Simulation summary

With AM05, we obtain for ZrVN2 (P4/mmm) (remark: doubtful: it includes the strain energy of another functional's geometry) a mixing energy relative to ZrN and VN in the Fm-3m structure of 181.9 meV atom⁻¹.

Calculations on V3ZrN4 (Pm-3m) with DFT (LDA) (remark: doubtful: it includes the strain energy of another functional's geometry) yield a mixing energy relative to ZrN and VN in the Fm-3m structure of 150.3 meV atom⁻¹.